CoNi2InSb (P-6m2) by r2SCAN meta-GGA => density of states within about 0.2 eV of the Fermi level 0.858 states/eV per atom
Cs4CdZnGe2 (C2/m), +3% biaxial strain in the (001) plane, other dimensions held by HSE06 hybrid DFT => theoretical smallest direct gap 0.730 eV
ZrScTi2V2Ru2 (P-4m2) by MS-PBEl (remark: doubtful: it includes the strain energy of another functional's geometry) => formation energy -0.33 eV per atom
Sc4CSb2 (I4/mmm) by WC => density of states within about 0.2 eV of the Fermi level 0.881 states/eV per atom
GdCoPbSi2 (Aem2) by HISS => theoretical band gap 0.00 eV
MgLaZn2In (C2) by DFT (PBEsol) => density 6.177 g/cm³, mean distance to the nearest neighbour 2.719 Å, lattice constant a 6.236 Å, lattice constant b 18.67 Å, lattice constant c 6.455 Å, β of the conventional cell 118.7 °
NiCu4 (P42/m) by EAM (force field) (remark: without LO-TO splitting) => highest zone-center phonon 287 cm⁻¹
chalcopyrite cadmium tin arsenide, +3% isotropic strain within the (001) plane by mBEEF => energy relative to the unstrained cell 9.775 meV/atom, mean in-plane stress, positive in tension 1.879 GPa
Mg2LaTaO6 (R3) by MACE-MPA-0 (machine-learned potential) (remark: without LO-TO splitting) => highest zone-center phonon 695 cm⁻¹
Ga4Al3PAs6 (R3m) by HSE06 hybrid DFT => theoretical band gap 1.82 eV
HfTaSeTe3 (Pm), +1% isotropic strain within the (001) plane by r2SCAN meta-GGA => density of states within about 0.2 eV of the Fermi level 0.450 states/eV per atom
Hf2ZrCo (Cmc21), uniaxial strain ε = -0.8% along [100] by r²SCAN-L => density of states within about 0.2 eV of the Fermi level 1.239 states/eV per atom
Co7Al (Fm-3m) by r2SCAN meta-GGA => magnetic moment 1.45 μB per atom
BaPtAs2 (Cmcm) by BEEF-vdW (remark: doubtful: it includes the strain energy of another functional's geometry) => formation energy -0.81 eV per atom
ZnHfSe3 (R-3), at 6 GPa by HSE06@PBE => theoretical band gap 1.31 eV
Nb6FeBi2 (P-62m) by HSE06 hybrid DFT => density of states within about 0.2 eV of the Fermi level 0.585 states/eV per atom